DFT results

According to r²SCAN, a (110)-oriented surface of ordered Mg0.5Cd0.5O [P4/mmm] (11.5 Å thick layer) (remark: doubtful: it includes the strain energy of another functional's geometry) has a surface energy γ of 0.68 J/m^2. At the MEAM (force field) level, a (001)-oriented surface of rocksalt TiN (16.8 Å thick layer) shows a surface energy γ of 1.77 J/m^2. According to PBE+rVV10L, a (11-20)-oriented surface of Ag1 Au1 [R-3m] (4.4 Å thick layer) (remark: doubtful: it includes the strain energy of another functional's geometry) has a surface energy γ of 1.22 J/m^2. At the r²SCAN level, the (11-20) surface of GeSiCSn [P3m1] (7.5 Å film) (remark: doubtful: it includes the strain energy of another functional's geometry) shows a surface energy γ of 0.96 J/m^2. At the PBE level, a (010)-oriented surface of pyrite-type PdSe2 (9.4 Å thick layer) (remark: doubtful: it includes the strain energy of another functional's geometry) shows a surface energy γ of 0.03 J/m^2. According to WC, a (11-20)-oriented surface of Al1 Ga1 O3 [R3c] (7.3 Å thick layer) (remark: doubtful: it includes the strain energy of another functional's geometry) has a surface energy γ of 1.88 J/m^2. According to MACE-MPA-0 (machine-learned potential), a (100)-oriented surface of Au1 Li2 Ni1 O4 [I-4m2] (4.3 Å thick layer) has a surface energy γ of 0.58 J/m^2. According to PBEsol, a (100)-oriented surface of Re1 Si4 V1 [C2/m] (7.7 Å thick layer) has a surface energy γ of 2.64 J/m^2.